## Ti$_3$Ge (space group I$\bar{4}$)
DFT (LDA) results
net moment: 0.00 μB per atom

## YAlSiO5 (space group Pbam)
G0W0 with the Bethe-Salpeter equation (from r2SCAN) results
theoretical optical gap by G0W0 and the Bethe-Salpeter equation: 6.98 eV
energy of the lowest direct exciton by G0W0 and the Bethe-Salpeter equation: 7.00 eV
theoretical binding energy of the exciton that the optical gap counts: 0.57 eV

## Sr$_2$CuN$_2$ (110) (space group I4/mmm)
DFT-r2SCAN results
surface energy: 0.61 J/m²

## TiTaSe (space group P4/nmm)
r2SCAN+rVV10 results
energy of formation: -0.86 eV per atom